HCl adsorbed on Mo(110) by rev-vdW-DF2 (remark: this method missed its lab check on binding energies; some starts fell apart, so it may be short-lived) -> G_ads (harmonic), 10 Pa, 200 °C 0.60 eV, G_ads (harmonic), 10 Pa, 300 °C 0.79 eV, G_ads (harmonic), 10 Pa, 400 °C 0.98 eV